formula; space group; functional; total magnetic moment per atom [Bohr magnetons per atom]
cesium potassium copper germanide CsK2CuGe4; Pnma, no. 62; DFT-r2SCAN; 0.0
4H-SrMnO3; P63/mmc, no. 194; r2SCAN+U; 0.0
GaS2; P-4m2; r2SCAN+rVV10; 0.0
HfNbSi2; Pbam; DFT-r2SCAN; 0.0
ZnCoO2; P-4m2; r2SCAN+U; 0.0
Ga2SiO5; P21/m; DFT-r2SCAN; 0.0
calcium chromium hydride Ca2CrH6; Fm-3m, no. 225; DFT-r2SCAN; 0.2
Mn2NiAl3; P-3m1; DFT-r2SCAN; 1.1
Mo3ReO12; P1; r2SCAN+U; 0.0
Zr3BN5; Pnma; DFT-r2SCAN; 0.0
zinc manganese vanadium nitride ZnMnVN3; C2221, no. 20; DFT-r2SCAN; 0.0
Mn2 O11 Si4; P-1, no. 2; r2SCAN+U+rVV10; 0.0
Fe1 Ge1 Te3; Cmc21, no. 36; r2SCAN+rVV10; 0.0
PbBi2MgO8; Imm2; DFT-r2SCAN; 0.0
Cs2Hg(TeO3)2; C2/m; DFT-r2SCAN; 0.0
Mn-Al compound MnAl2; Immm, no. 71; DFT-r2SCAN; 0.0